DFT results

diffusion of the pair of substitutional Ge and a vacancy on Si sites along the Σ13 (510)[001] symmetric tilt grain boundary in diamond-cubic Si, charge 0
functional: DFT-PBEsol
remark: not checked against measurements
segregation energy ΔE_seg measured from the same defect in the bulk Si lattice (negative = attractive): -1.33 eV